methylated amorphous SiO2 (a model of SiOCH), with 2.8 Si-CH3 and 1.4 OH per nm², full inhibitor layer of butylphosphonic acid (bound by BuPO3H2 + OH* → PC4H10O3* + H2O), 1.45 nm² cell, 0.7 molecules per nm² by r2SCAN+rVV10 (remark: another form might fill its gaps; one patch of a glass that a learned potential made; the slab may have a lower form) → mean length of the O-Si bonds to the surface 1.64 Å, mean Bader charge of a molecule's largest adsorbed fragment -0.84 e, change in the cell's dipole moment from the uninhibited surface (positive if its positive end points outward) 0.27 e Å